First-principles data

Compound, Symmetry, Case, Functional, Result
Ni4La3P4, "Immm, No. 71", -, r2SCAN+rVV10, Wulff shape elongation 1.13; equilibrium morphology flatness 1.031; Wulff area fraction of the main facet family 32 %; weighted surface energy of the Wulff shape 1.37 J/m2; E_f of a 5 nm nanoparticle -1.001 eV atom⁻¹; sphericity of the Wulff shape 0.94
PbTl2S2, "R-3m, No. 166", -, r2SCAN+rVV10, ΔHf -0.52 eV atom⁻¹
ordered ErGa0.5Al1.5(20-25), "R-3m, No. 166", -, r2SCAN, electron work function 3.51 eV
Hf5NiSn3, P63/mcm, "(10-10) surface, no spin", PBEsol, surface energy σ 1.46 J/m2
Al9Mn3Ca, "C2/m, No. 12", -, r2SCAN, shear modulus G 66 GPa; modulus of elasticity in tension 156 GPa
Ta2Ti2C3, "C2/m, No. 12", -, r2SCAN, ΔHf -0.88 eV atom⁻¹
Ca4Zr4Ge7O28C, "P1, No. 1", -, r2SCAN, cell volume per atom 13.0 A^3/atom
Hg7PbTl24Br40, "I-4m2, No. 119", -, HSEsol, computed band-gap energy 2.64 eV
TaTi8AlCa10Si10O50, "P-1, No. 2", -, r2SCAN, net spin moment 0.00 μ_B/atom
Pt2ScSi, "Cmcm, No. 63", -, r2SCAN, bulk modulus K 189 GPa
Zr3Fe4Si4, Immm, (114) surface, r2SCAN+rVV10, surface energy σ 2.39 J/m2
Ti3Fe, Immm, -, r2SCAN, cell volume per atom 15.1 A^3/atom